Simulation summary

t-HfO2, Ag incorporated on the Hf sublattice (Ag(Hf)) by DFT (r2SCAN) -> Bader charge on Ag for defect charge state q = +1 1.30 e, Bader charge on Ag for defect charge state q = -1 1.25 e, Bader charge on Ag for defect charge state q = -2 1.04 e, Bader charge on Ag for defect charge state q = -3 0.67 e, Bader charge on Ag for defect charge state q = -4 0.65 e
GaAs, Be incorporated on the Ga sublattice complexed with antisite As on the Ga sublattice (Be(Ga)–As(Ga)), charge 0, Cs symmetry, atom: the defect's Be, with 4 As as neighbours by DFT (r2SCAN) -> Einstein frequency along the stiffest axis (all other atoms fixed) 467 cm^-1, Einstein wavenumber along the intermediate principal axis (all other atoms fixed) 462 cm^-1, single-atom vibrational frequency in the softest direction with all other atoms frozen 433 cm^-1
Al diffusion along the coincidence interface of Cu(111) with Ta-terminated trigonal Ta2N(0001), 13:9 surface unit cells, twist angle 13.9°, in-plane strain in Ta2N of -1.2% and -1.2% by RPBE (remark: the same calculation in r2SCAN missed its lab check; an idealized interface) -> activation energy Q for diffusion parallel to [-101], incl. any defect formation 1.40 eV, activation energy Q for diffusion parallel to [1-21], incl. any defect formation 1.40 eV, minimum activation energy over directions, referenced to bulk diffusion -0.24 eV, activation energy in the easiest direction minus the bulk value, plus the segregation energy -0.49 eV
Zr (P6_3/mmc), N interstitial at a prismatic ⟨a⟩ edge dislocation, 1/3⟨11-20⟩(1-100) slip system, line direction ξ = [0001], 1 defect per 10.2 Å of line length by RPBE on PBEsol geometries (remark: the same calculation in r2SCAN missed its lab check in other metals) -> dislocation binding energy Eb (Eb > 0 means attraction) 0.11 eV
amorphous gallium-zinc oxide (2:1 Ga:Zn), O atom (bonded to 3 Ga; 3.51 Å from the defect) at an O vacancy (charge +2; the missing O was bonded to 3 Ga; nearest metals Ga at 1.9 Å, Ga at 1.9 Å, Ga at 2.1 Å, Ga at 3.2 Å and Zn at 3.5 Å) by DFT (r2SCAN) (remark: not checked against measurements; a learned potential made the glass; includes a lasting rearrangement of the glass; without the cell's charged background, about 0.2 eV higher per unit of positive charge; with the core hole its sign may differ) -> O 1s binding energy shift without final-state effects, relative to the O average in the defect-free film -0.36 eV, O 1s binding energy shift in the initial-state approximation, relative to the same atom without the defect -0.73 eV
bare β-Si3N4(0001), surface N atom (bonded to 3 Si; 0.4 Å below the adsorbate-free surface's top heavy atom; N-Si 1.72 to 1.87 Å) beside reacted MoF6 (split into F3Mo (on N) and 3 × F (on Si)), coverage 0.67 per nm² by r2SCAN on r2SCAN+rVV10 geometries (remark: the surface is metastable, as it has a lower form; other products may be lower) -> ground-state Bader charge of N -2.24 e, q_Bader(N) with the core hole (hole charge included) -1.69 e
hydroxylated rutile-phase SnO2(110) with 4.7 on-top OH and 4.7 bridging OH per square nanometre, Ga atom (in CH4GaO; bonded to O and C, and to 2 O of the surface) of the adsorbed product of the step O-GaMe2* + H2O → O-GaMe(OH)* + CH4 (earlier: GaMe3 binds at O-H and loses Me as CH4), areal coverage of 0.78 per square nanometer by PBEsol ΔSCF on r2SCAN+rVV10 geometries (remark: not checked against measurements; the product may have lower forms) -> Ga 2p3/2 core-level shift with respect to Ga bound to 3 C in gaseous Ga(CH3)3 -0.42 eV
a-InGaZnO (In:Ga:Zn = 4:1:1), In atom (with a share of the trapped electrons; neighbours O at 2.17, 2.18, 2.20 and 2.26 Å; H at 2.12 Å; nearest metal In at 2.69 Å; 1.79 Å from the defect) at an O vacancy holding one H (charge -1; as H on metal; the missing O was bonded to 4 In; nearest metals In at 1.8 Å, In at 2.1 Å, In at 2.5 Å, In at 2.5 Å and Ga at 3.4 Å) by LAK on r2SCAN geometries (remark: such values missed their lab check, which had only other elements; a learned potential made the glass; it may ionize in a larger cell; metals trap two of the electrons, and in HSE06 such forms are almost never as stable as charge +1) -> ¹¹⁵In quadrupolar coupling constant C_Q -200 MHz, electric field gradient asymmetry parameter 0.15
a-InGaZnO (In:Ga:Zn = 3:1:1), H atom (of a hydroxyl; nearest O at 0.969 and 2.29 Å; its O has Zn at 1.94 Å (which has 4 O), In at 2.29 Å (5 O), In at 2.33 Å (6 O)) at interstitial H (charge +1; as a hydroxyl; nearest metals Zn at 2.3 Å, Zn at 2.5 Å, In at 2.6 Å, In at 2.8 Å and In at 2.8 Å) by LAK on r2SCAN geometries (remark: such values missed their lab check, which had only other elements; a learned potential made the glass; includes a lasting rearrangement of the glass) -> ²H quadrupole coupling constant C_Q 0.288 MHz, electric field gradient asymmetry parameter 0.06
gas-phase oxidative addition Ir(EtCp)(CO) + SiH2Cl2 → IrH(SiHCl2)(EtCp)(CO) by ωB97X-D3(BJ) -> distance in the product between the formerly bonded Si and H atoms 2.51 Å, product Mayer bond order for the broken silicon–hydrogen bond 0.10, new Ir–Si bond length in the product 2.29 Å, Ir–Si Mayer bond order in the product (new bond) 0.93, new Ir–H bond length in the product 1.59 Å, Ir–H Mayer bond order in the product (new bond) 0.82
reaction AlH2(hfac)* → AlH2* + hfac* on Al/Cu-terminated η2-CuAl(001) (axes b < c < a), hfac: hexafluoroacetylacetonate by harmonic transition-state theory on r2SCAN+rVV10//rev-vdW-DF2 (remark: the same calculation in rev-vdW-DF2 missed its lab check on barriers; only an estimate, as no saddle converged) -> log10 of the rate constant of the forward reaction in s⁻¹ at 200 °C -1.0, log10 of the rate constant of the forward reaction in s⁻¹ at 300 °C 1.5, log10 of the rate constant of the forward reaction in s⁻¹ at 400 °C 3.3, log10 of the backward rate constant in site⁻¹ s⁻¹ at 300 °C and unit coverages 9.2, common logarithm of the reaction probability per molecule striking the surface from the gas at 300 °C 0.0
SiH3Cl on CoSi2(111) with Si termination and an Co precoverage of 5.4 per nm², lateral cell area: 1.12 nm² by r2SCAN+rVV10//rev-vdW-DF2 (remark: the same calculation in rev-vdW-DF2 missed its lab check on clean surfaces; may include the slab's own magnetism; an adsorbed state may be short-lived; it may split as it lands) -> surface binding energy of the adsorbate, Eb (negative if bound) -2.41 eV
m-ZrO2, Sr incorporated on the Zr sublattice complexed with N incorporated on the O sublattice (Sr(Zr)–N(O)), global-minimum configuration found for each charge state by hybrid DFT (HSE06) (remark: the supercell may bias an open shell's anisotropy; not checked against measurements) -> formation enthalpy change ΔHf of the defect (q = +2, EF = E_VBM) at -1.5% hydrostatic volumetric strain 291 meV, formation enthalpy change ΔHf of the defect (q = +2, EF = E_VBM) at +1.5% hydrostatic volumetric strain -307 meV, change in defect formation energy at -2% biaxial strain in the (001) plane for charge state +2, with the Fermi level at the VBM 169 meV, change in defect formation energy at +2% biaxial strain in the (001) plane for charge state +2, with the Fermi level at the VBM -364 meV, strain-induced shift in formation energy for charge state q = +2 with EF at the valence band maximum, uniaxial stress along [100], ε = -1% 61 meV, strain-induced shift in formation energy for charge state q = +2 with EF at the valence band maximum, uniaxial stress along [100], ε = +1% -72 meV
Zn replacing Si near the amorphous SiO2/amorphous InGaZnO4 interface (structural model 2), at a depth of 5.7 Å in amorphous SiO2 from interface 2, 4-fold coordinated by O by HISS (remark: one site in one model; involves a charge at which the stack's own anions bond to each other; not converged with the cell's size; the same calculation in HSE06 missed its lab check) -> effective correlation energy U (negative for negative-U behavior), charge state -1 -0.22 eV
reaction Sc(Me-amd)Cp2* → ScCp2* + Me-amd* on Sc/Si-terminated ScSi(010) (axes c < a < b), Me-amd: N,N'-dimethylacetamidinate by optB88-vdW//rev-vdW-DF2 (remark: the same calculation in rev-vdW-DF2 missed its lab check; an adsorbate's ring lies on the surface, and has nearly left its metal) -> Ea from the adsorbed reactant 0.85 eV
Pca2₁ ZrO2 with Ge on 3.12% and Sn on 3.12% of the cation sites, cell relaxed to zero stress, single Zr30GeSnO64 SQS, all units switched together through Pbcm, oxygen penetrating the cation planes by DFT (PBEsol) (remark: the same calculation in r2SCAN+rVV10 missed its lab check; real films switch at far lower fields) -> intrinsic coercive field for forward switching, from the steepest slope of the energy path 14.7 MV/cm, backward intrinsic coercive field (maximum-slope estimate from the switching path) 14.5 MV/cm
(111) CdF2 surface, ligand transfer F* + AlCl(CH3)2 → Cl* + AlF(CH3)2, which hands Cl to a top Cd atom (originally bonded to 7 F), A = 1.50 nm² per surface cell by r2SCAN+rVV10 (remark: not checked against measurements) -> adsorption energy before reaction (negative if bound) -2.06 eV, E_rxn, isolated reactants to isolated products -0.98 eV
a-InGaZnO (In:Ga:Zn = 1:3:6), O atom (bonded to 4 Zn at 1.96 to 1.99 Å), non-defective cell, melt-quench realization 6 by LAK on r2SCAN geometries (remark: such values missed their lab check; a learned potential made the glass; the sign means little, as η is near 1) -> ¹⁷O C_Q -1.74 MHz
InP (F-43m), beryllium interstitial at the In-core 90-degree Shockley partial, Burgers vector 1/6⟨112⟩, line along ⟨110⟩, glide plane (111), core structure: glide set, with the double-period reconstruction, one defect per 16.7 Å of line by DFT (r2SCAN) -> dNN(Be), bulk, q = +2 2.22 Å, Löwdin charge of Be in the bulk, charge state +2 1.46 e
Cl on O's site in amorphous InGaZnO4 of low density (5.24 g/cm³), at an O site originally bonded to Ga at 1.82 Å, Ga at 1.89 Å, Zn at 2.03 Å by hybrid DFT (HSE06) (remark: a learned potential made the glass; not checked against measurements; one site in one model) -> Fermi level, counted upwards from the conduction band minimum, at which the ion takes two electrons and parts into a neutral O vacancy and a distant ion (charge +1) 0.63 eV
the reaction HfF2* → HfF* + F* on Hf/N-terminated HfN(100) by rev-vdW-DF2 (remark: this method missed its lab check) -> Ea from the adsorbed reactant 1.78 eV
hydroxylated α-cristobalite SiO2(101) (single silanols, 4.9 OH/nm²), adsorbed product of the step O-VCl3* + H2O → O-VCl2(OH)* + HCl (earlier: VCl4 binds at O-H and loses Cl as HCl), areal coverage of 0.61 per square nanometer by r2SCAN on r2SCAN+rVV10 geometries (remark: the product may have lower forms) -> vacuum-level shift upon adsorption (vs. the adsorbate-free surface) 0.30 eV
Ga–N bond cleavage by aqueous H3PO4 in [Ga(OH)3–NH2]⁻ (a cluster model of GaN in alkaline solution), microsolvated by 3 extra waters, 1 mol/L etchant, metal binds the entering ligand first by ωB97M-V/C-PCM//B3LYP-D4 (remark: this method missed its lab check; the metal has fewer neighbors than in many solids, so may react far more easily than its film; the metal may hold too few waters; ωB97M-V's barriers on metals are below measured ones) -> ΔG‡ at 25 °C (maximum rise in G from the reactants or any prior minimum) 17.6 kJ/mol, log10 of the Eyring rate constant per bond (s⁻¹) at 25 °C and 1 M etchant 9.7
ordered Hf0.5Zr0.5O2 (Pc), H in an interstitial position complexed with W incorporated on the Hf sublattice (H(i)–W(Hf)), overall spin moment 1 μB when the defect charge is +2, 2 μB when it is +1, metastable arrangement when it is +1 by DD-r2SCAN + one-dimensional multiphonon theory with HSE06 coupling (remark: the pair isn't bound at some charges; other routes probably dominate; such values missed their lab check badly, and real capture can be far faster) -> electron capture cross section by direct multiphonon emission at 300 K for the defect in charge state +2 1.6e-21 cm²